DFT results

r2SCAN meta-GGA run on Al3 W1 in I4/mmm, tetragonal finished: net spin moment = 0.00 Bohr magnetons per atom
r2SCAN+rVV10 run on Ba2 O7 Ta2 in I4/mmm, tetragonal finished: net spin moment = 0.00 Bohr magnetons per atom
r2SCAN meta-GGA run on ScNbCN in R3m finished: net spin moment = 0.00 Bohr magnetons per atom
r2SCAN meta-GGA run on Hf1 N5 Sc4 in I4/m, tetragonal finished: net spin moment = 0.00 Bohr magnetons per atom
r2SCAN+rVV10 run on KY3S5 in Cmcm finished: net spin moment = 0.00 Bohr magnetons per atom
r2SCAN+rVV10 run on HfInB in P-3m1 finished: net spin moment = 0.00 Bohr magnetons per atom
r2SCAN meta-GGA run on Li14 N13 Zn12 in R3, rhombohedral finished: net spin moment = 0.00 Bohr magnetons per atom
r2SCAN+rVV10 run on Ag1 As2 Cd2 S6 Tl1 in I-42m, tetragonal finished: net spin moment = 0.00 Bohr magnetons per atom
r2SCAN meta-GGA run on CaCeSc4Nb6O24 in P-1 finished: net spin moment = 0.00 Bohr magnetons per atom
r2SCAN+U run on In1 La7 Ni8 O32 in P1, triclinic finished: net spin moment = 0.00 Bohr magnetons per atom
r2SCAN meta-GGA run on Au3 Lu1 O6 in P3_121, trigonal finished: net spin moment = 0.00 Bohr magnetons per atom
r2SCAN meta-GGA run on Al1 Cu3 Li1 O6 Sb1 in P-6c2, hexagonal finished: net spin moment = 0.00 Bohr magnetons per atom
HSE06 hybrid DFT run on Ni7 O8 in Fm-3m, cubic finished: net spin moment = 0.00 Bohr magnetons per atom
r2SCAN meta-GGA run on Al1 Os3 Si2 in P-3m1, trigonal finished: net spin moment = 0.00 Bohr magnetons per atom
r2SCANh run on InGaAs2 in I-42d finished: net spin moment = 0.00 Bohr magnetons per atom
r2SCAN meta-GGA run on Hf5 N8 Sc1 in C2/m, monoclinic finished: net spin moment = 0.00 Bohr magnetons per atom
r2SCAN meta-GGA run on Y6Cu16Al7 in Fm-3m (remark: the magnetic order is undecided) finished: net spin moment = 0.03 Bohr magnetons per atom
r2SCAN+rVV10 run on Ag1 Ba2 Bi2 C12 in Pmma, orthorhombic finished: net spin moment = 0.00 Bohr magnetons per atom
r2SCAN meta-GGA run on sodium cerate in C2/c, monoclinic finished: net spin moment = 0.00 Bohr magnetons per atom
HSE06+D3 run on CuBTe2 in P-3m1 finished: net spin moment = 0.00 Bohr magnetons per atom
r2SCAN meta-GGA run on Ga1 Os1 Re1 Si2 in I4mm, tetragonal finished: net spin moment = 0.00 Bohr magnetons per atom
r2SCAN+rVV10 run on Li2 Mg1 Si1 Te4 in I-42m, tetragonal finished: net spin moment = 0.00 Bohr magnetons per atom
r2SCAN meta-GGA run on LuSc3Al8 in R3m finished: net spin moment = 0.00 Bohr magnetons per atom
r2SCAN meta-GGA run on rhodium metal in P4_132, cubic (remark: the magnetic order is undecided) finished: net spin moment = 0.30 Bohr magnetons per atom
r2SCAN+D4 run on Hf1 Te1 in P4/nmm, tetragonal finished: net spin moment = 0.00 Bohr magnetons per atom
r2SCANh run on CsCa8Ga9Ta2WSi6O42 in C2 finished: net spin moment = 0.00 Bohr magnetons per atom
HSEsol run on NbRuAs in F-43m finished: net spin moment = 0.00 Bohr magnetons per atom
HSE06 hybrid DFT run on chalcopyrite copper gallium sulfide finished: net spin moment = 0.00 Bohr magnetons per atom
r2SCAN+rVV10 run on H1 Pb7 Te7 in P1, triclinic finished: net spin moment = 0.00 Bohr magnetons per atom
r2SCAN meta-GGA run on B4 Hf1 Ta1 in Cmcm, orthorhombic finished: net spin moment = 0.00 Bohr magnetons per atom
r2SCAN meta-GGA run on N8 Nb5 in Cmm2, orthorhombic finished: net spin moment = 0.00 Bohr magnetons per atom
r2SCAN+rVV10 run on Al1 Mg6 Sb1 Te7 Zn1 in Pmn2_1, orthorhombic finished: net spin moment = 0.00 Bohr magnetons per atom